Simulation summary

With HSE06, we obtain for a vanadium-on-Hf substitution in monoclinic HfO2 (charge -2, spin 3/2, about C1 symmetry, nucleus: O with 3 Hf at 2.07 to 2.12 Å, 2.67 Å from the atom with the most spin) a Fermi contact hyperfine coupling a_iso of ¹⁷O of -7.20 MHz, an axial component of the ¹⁷O hyperfine tensor, (A∥ − A_iso)/2 of -1.09 MHz, a ¹⁷O quadrupole coupling constant of 2.05 MHz, a η_Q of 0.36, a Voronoi spin population of the atom of 0.029 electrons and a spin-up minus spin-down s occupation in the atom's PAW sphere of 0.002 electrons.